Simulation summary

Calculations on Zr3Ir (Pm-3n) with DFT-PBEsol yield a formation energy from the elements of -0.47 eV/atom.

With DFT-r2SCAN, we obtain for Mn3Fe2Co2 (Fmmm) (at 6 GPa) (remark: doubtful: the run may have ended in a false, metastable or unconverged electronic or spin state) a distance from Fe to its farthest first-shell neighbor of 2.870 Å and a relative volume change of -13.36 %.

Calculations on LiBrF6 (R-3m) with DFT-r2SCAN (remark: doubtful) yield an electron effective mass of 2.57 mₑ.

With DFT-r2SCAN, we obtain for ZnIn8 (I4/mmm) (remark: doubtful) an average DOS within approximately ±0.2 eV of the Fermi level of 0.382 states/eV per atom.

Calculations on Mg2SnSiN4 (I-4) (biaxial ε_∥ = -1.5%, (001) plane) with DFT-HSE06 yield a theoretical lowest direct bandgap of 3.776 eV.

With DFT-r2SCAN, we obtain for CoPd5 (Cmmm) (at 7.5 GPa) (remark: doubtful: the run may have ended in a false, metastable or unconverged electronic or spin state) an average DOS within approximately ±0.2 eV of the Fermi level of 1.027 states/eV per atom, a degree of spin polarisation around E_F of -61.36 % and a maximum site-projected spin moment of 2.304 μ_B.

Calculations on ZrCo5NiGe6 (Cmm2) (-2% biaxial strain in the (010) plane) with DFT-r2SCAN yield an average volume per atom of 12.8 Å³/atom.

With DFT-r2SCAN, we obtain for Cr2TiZr2N5 (R3m) an average volume per atom of 10.3 Å³/atom.

Calculations on Ti2CuAl (P21/m) (-2.4% uniaxial strain parallel to [100]) with EAM (force field) yield an average volume per atom of 16.0 Å³/atom.

Calculations on Ba4SnGeBi4 (Cm) (biaxial ε_∥ = -1.2%, (010) plane) with optPBE-vdW yield an average volume per atom of 38.7 Å³/atom.

Calculations on Cr7Ga (I4/mmm) with PBEsol+DMFT yield a largest persistent d-electron local moment in the paramagnet of 0.297 μ_B, a largest instantaneous d-shell magnetic moment of 2.023 μ_B and a quasi-particle mass in units of the bare band mass of 1.333.

With DFT-r2SCAN, we obtain for RhCo7 (P-6m2) an average volume per atom of 11.2 Å³/atom.